According to DFT (PBEsol), cubic Ba2IrSe6Zn (space group Fm-3m) has a volume of 24.9 Å^3/atom.
According to LAK, orthorhombic As2BaCaSn (space group Cmc2_1) (remark: doubtful: it includes the strain energy of another functional's geometry) has a formation energy from the elements of -0.91 eV/atom.
At the AM05 level, rhombohedral N8Sn5Zr (space group R-3m) shows an electron effective mass m* of 0.13 m_0.
At the EAM (force field) level, Ta5Mo (space group Cmmm) shows a volume of 17.6 Å^3/atom.
At the DFT (PBEsol) level, hexagonal MnNiSi shows a calculated band-gap energy of 0.00 eV.
At the evGW@r2SCAN level, cubic AsF6RbTl2 (space group Fm-3m) (at the lattice parameters of Cs2RbAsF6) shows a power reflection coefficient at 589 nm of 5.520 %, a refractive index at 589 nm of 1.614, an Im(ñ) at 589 nm of 0.000, a refractive index at 193 nm of 1.816 and an Im(ñ) at 193 nm of 0.150.
At the r2SCAN meta-GGA level, rhombohedral Cs2HgRb2Sb2 (space group R-3m) (biaxially strained by -1% in the (0001) plane) shows a calculated band-gap energy of 1.06 eV.
At the vdW-DF2 level, tetragonal CrPt5 (space group P4/mmm) shows a density of electronic states g(E) within roughly 0.2 eV on either side of the Fermi level of 1.497 states/eV per atom, a spin polarisation near the Fermi level of 9.76 % and a highest spin magnetic moment among all atomic sites of 0.996 μ_B.